Computed values

Crystal; Symmetry; Method; Remark; Result
Zn4SiGe3N8; P1; GGA-PBE; -; average nearest-neighbor distance around Si (CN = 4) 1.778 Å
SiGe3N4O2; P1; GGA-PBE; -; average nearest-neighbor distance around Si (CN = 4) 1.718 Å
Nb1 Sc1 Si2 Te8; Cm, no. 8; GGA-PBEsol; -; average nearest-neighbor distance around Si (CN = 4) 2.643 Å
O4 Si1 Sn1; C2221, no. 20; GGA-PBEsol; doubtful; average nearest-neighbor distance around Si (CN = 4) 1.645 Å
Ge3 Si1 Sn4; Cm, no. 8; GGA-PBEsol; -; "average nearest-neighbor distance around Si (CN = 4) 2.564 Å; average nearest-neighbor distance around Sn (CN = 4) 2.681 Å"
Al2 Ge3 Li2 O12 Si1; P1, no. 1; GGA-PBE; -; average nearest-neighbor distance around Si (CN = 4) 1.651 Å
Ge1 N2 O1 Si1; P21, no. 4; GGA-PBEsol; -; average nearest-neighbor distance around Si (CN = 4) 1.708 Å
Sn2Si3Ge5C10; C2; r2SCAN meta-GGA; -; "average nearest-neighbor distance around Si (CN = 4) 1.921 Å; average nearest-neighbor distance around Ge (CN = 4) 1.986 Å"
C6 Si5 Sn1; Cm, no. 8; r2SCAN meta-GGA; -; average nearest-neighbor distance around Si (CN = 4) 1.910 Å
In1 O7 Sc1 Si2; C2, no. 5; GGA-PBEsol; -; average nearest-neighbor distance around Si (CN = 4) 1.635 Å
Si2 Sn1; Cm, no. 8; GGA-PBEsol; -; average nearest-neighbor distance around Si (CN = 4) 2.475 Å